DFT results

| Formula | Symmetry | Method | Remark | Result |
|---|---|---|---|---|
| monoclinic Ca5GeP2 | C2/c | r2SCAN+rVV10 | - | D_calc 2.65 g/cm³; energy above the convex hull of competing phases 3 meV/atom; cohesive energy per atom 3.88 eV atom⁻¹ |
| Fe5GeSi4 | P212121 | r²SCAN | - | D_calc 6.81 g/cm³; energy above the convex hull of competing phases 57 meV/atom; cohesive energy per atom 4.77 eV atom⁻¹; electronic density of states at the Fermi level N(EF) 0.33 per eV per atom |
| WO3 | P63 | HSE06, on r2SCAN+rVV10's cells | - | HSE06 Eg(ε∥ = +1%) − Eg(ε∥ = 0) -324 meV |
| AgZnBSe3 | I-4 | r2SCAN+rVV10 | - | formation enthalpy -0.35 eV atom⁻¹ |
| monoclinic PtMoO5 | P21/c | r2SCAN+rVV10 | - | formation enthalpy -1.44 eV atom⁻¹ |
| monoclinic Ni2Cr2Se5 | C2/m | r2SCAN+rVV10 | the magnetic order is undecided | magnetic moment per atom 0.33 Bohr magnetons per atom |
| eta-carbide-type Ti4Cu2O | - | r²SCAN | the magnetic order is undecided | largest atomic magnetic moment 0.38 μ_B; saturation magnetic polarisation Js 0.28 T; unsigned degree of spin polarisation at EF 23 %; lowest energy among non-FM spin configurations, referenced to FM 3 meV per magnetic atom |
| triclinic SrCuScF6 | P-1 | r²SCAN | - | formation enthalpy -3.54 eV atom⁻¹ |
| monoclinic CaY2HfSe6 | C2/m | r²SCAN | - | D_calc 5.02 g/cm³; energy above the convex hull of competing phases 27 meV/atom; cohesive energy per atom 5.19 eV atom⁻¹ |
| orthorhombic Sr7Cu4Tc6O21 | Fmmm | r2SCAN+U | - | calculated E_gap 0.00 eV |
| triclinic MnInGaAlO6 | P1 | r²SCAN | - | formation enthalpy -2.27 eV atom⁻¹ |
| orthorhombic MnCoGa | Pnma | r²SCAN | - | shear modulus 74 GPa; E-modulus 186 GPa |